Computed values

When trigonal In3 Pt2(10-10) surface [P-3m1] (3.9 Å film) is calculated with DFT-r2SCAN, the near-Fermi-level density of states (DOS, window half-width ≈ 0.2 eV) is 0.660 states/eV per atom.
We ran DFT-r2SCAN on monoclinic Au3 Cu1 In1(001) surface [P2₁/c] (16.6 Å film) (remark: doubtful) and found that its near-Fermi-level density of states (DOS, window half-width ≈ 0.2 eV) is 0.274 states/eV per atom.
When the (001) surface of TaCu [P4/nmm] (15.1 Å film) is calculated with DFT-PBEsol, the near-Fermi-level density of states (DOS, window half-width ≈ 0.2 eV) is 1.015 states/eV per atom.
We ran BEEF-vdW on the (010) surface of YPtAg [Cmcm] (9.5 Å film) and found that its near-Fermi-level density of states (DOS, window half-width ≈ 0.2 eV) is 0.470 states/eV per atom.
We ran r²SCAN+rVV10 on tetragonal Ag1 Co1 Cu4(110) surface [P4mm] (5.5 Å film) and found that its near-Fermi-level density of states (DOS, window half-width ≈ 0.2 eV) is 0.385 states/eV per atom and its highest spin moment of any atom is 1.997 μB.
When a (10-10) film of K2AlF6 (about 10 Å thick (on the ordered crystal's own axes), with Cs for the outermost K) is calculated with DFT-PBEsol, the near-Fermi-level density of states (DOS, window half-width ≈ 0.2 eV) is 1.530 states/eV per atom.
When tetragonal Hf4 Ru5 Y1 [P4/mmm] is calculated with HSE03, the near-Fermi-level density of states (DOS, window half-width ≈ 0.2 eV) is 0.191 states/eV per atom.
We ran r²SCAN-L on monoclinic Ag2 La2 O5 [C2/m] and found that its near-Fermi-level density of states (DOS, window half-width ≈ 0.2 eV) is 0.281 states/eV per atom.
When a slab cut parallel to the (110) plane of Rh1 Ru1 Ti1 Zn1 (about 8 Å thick, with Ni for the outermost Rh) is calculated with vdW-DF-cx (remark: doubtful), the near-Fermi-level density of states (DOS, window half-width ≈ 0.2 eV) is 0.646 states/eV per atom.
We ran DFT-r2SCAN on tetragonal Au7 Ge2 In1(100) surface [I4/mmm] (6.5 Å film) and found that its near-Fermi-level density of states (DOS, window half-width ≈ 0.2 eV) is 0.337 states/eV per atom.
We ran DFT-PBEsol on the (100) surface of Pd2PtGe2 [Cmc21] (3.8 Å film) and found that its near-Fermi-level density of states (DOS, window half-width ≈ 0.2 eV) is 0.658 states/eV per atom.
We ran DFT-r2SCAN on tetragonal Ba1 F1 Ga1 Sb1(100) surface [P4/nmm] (4.8 Å film) (remark: doubtful) and found that its near-Fermi-level density of states (DOS, window half-width ≈ 0.2 eV) is 0.590 states/eV per atom.
When tetragonal Pd3 Rh1 Sc4(110) surface [P4/mmm] (6.8 Å film) is calculated with DFT (LDA) (remark: doubtful), the near-Fermi-level density of states (DOS, window half-width ≈ 0.2 eV) is 0.711 states/eV per atom.
We ran DFT-PBEsol on the (11-20) surface of Sc3HfPd4 [R-3m] (6.9 Å film) and found that its near-Fermi-level density of states (DOS, window half-width ≈ 0.2 eV) is 0.681 states/eV per atom.
When the (110) surface of Fe5O8 [C2/m] (4.8 Å film) is calculated with DFT-PBEsol, the near-Fermi-level density of states (DOS, window half-width ≈ 0.2 eV) is 0.917 states/eV per atom, the spin polarization ratio near the Fermi energy is -60.02 % and the highest spin moment of any atom is 2.701 μB.
We ran DFT (LDA) on triclinic C1 La6 N2 [P-1] and found that its near-Fermi-level density of states (DOS, window half-width ≈ 0.2 eV) is 0.776 states/eV per atom.
We ran DFT-PBEsol on a slab cut parallel to the (001) plane of Ba1 Ge1 Ni1 (about 8 Å thick (on the ordered crystal's own axes), with Sn for the outermost Ge) and found that its near-Fermi-level density of states (DOS, window half-width ≈ 0.2 eV) is 0.945 states/eV per atom.
When the (010) surface of TiV6Mo5 [Cmmm] (12.9 Å film) is calculated with r²SCAN+SOC, the near-Fermi-level density of states (DOS, window half-width ≈ 0.2 eV) is 1.106 states/eV per atom.
We ran rev-vdW-DF2 on the (110) surface of PtPd3P [C2/m] (10.6 Å film) and found that its near-Fermi-level density of states (DOS, window half-width ≈ 0.2 eV) is 0.559 states/eV per atom.
When trigonal Ag2 Au1 In1(11-20) surface [P3m1] (9.0 Å film) is calculated with DFT-PBEsol (remark: doubtful), the near-Fermi-level density of states (DOS, window half-width ≈ 0.2 eV) is 0.313 states/eV per atom.
When Ba2TiSe4 [I4/mmm] is calculated with DFT-r2SCAN, the near-Fermi-level density of states (DOS, window half-width ≈ 0.2 eV) is 0.069 states/eV per atom.
We ran DFT-PBEsol on rhombohedral Ag1 B1 Pt2(11-20) surface [R3m] (7.6 Å film) and found that its near-Fermi-level density of states (DOS, window half-width ≈ 0.2 eV) is 0.408 states/eV per atom.
We ran DFT (LDA) on tetragonal Ba1 Fe2 Se4 [I4/m] (remark: not the ground state; doubtful) and found that its near-Fermi-level density of states (DOS, window half-width ≈ 0.2 eV) is 0.832 states/eV per atom.
We ran DFT-HSE06 on monoclinic S2 Sb5 Se5(100) surface [C2/m] (13.1 Å film) and found that its near-Fermi-level density of states (DOS, window half-width ≈ 0.2 eV) is 0.160 states/eV per atom.
We ran DFT-PBEsol on the (100) surface of Nb4WGe3 [I4/mcm] (10.0 Å film) and found that its near-Fermi-level density of states (DOS, window half-width ≈ 0.2 eV) is 0.740 states/eV per atom.
We ran DFT-PBEsol on the (010) surface of Au3O4 [P21/c] (13.6 Å film) and found that its near-Fermi-level density of states (DOS, window half-width ≈ 0.2 eV) is 0.610 states/eV per atom.
We ran optB88-vdW on a sheet of Lu2SnCl2 [P-3m1] (1 layer) and found that its near-Fermi-level density of states (DOS, window half-width ≈ 0.2 eV) is 0.262 states/eV per atom.
When tetragonal Hf5 N4(101) surface [I4/m] (11.5 Å film) is calculated with DFT-HSE06, the near-Fermi-level density of states (DOS, window half-width ≈ 0.2 eV) is 0.347 states/eV per atom.
We ran DFT-HSE06 on tetragonal Al1 Co1 Y2(110) surface [P4/mmm] (7.2 Å film) and found that its near-Fermi-level density of states (DOS, window half-width ≈ 0.2 eV) is 0.516 states/eV per atom, its spin polarization ratio near the Fermi energy is 11.41 % and its highest spin moment of any atom is 1.848 μB.
We ran SOGGA on tetragonal Ca1 Ga1 Rh2 Si1(100) surface [P4/nmm] (4.1 Å film) and found that its near-Fermi-level density of states (DOS, window half-width ≈ 0.2 eV) is 0.660 states/eV per atom.
We ran HSE12 on a slab cut parallel to the (110) plane of Au1 Ca2 Pd1 (about 10 Å thick, with Sc for the outermost Ca) and found that its near-Fermi-level density of states (DOS, window half-width ≈ 0.2 eV) is 0.541 states/eV per atom.
When tetragonal In1 Mg7 Sn2 [I4/mmm] is calculated with WC, the near-Fermi-level density of states (DOS, window half-width ≈ 0.2 eV) is 0.245 states/eV per atom.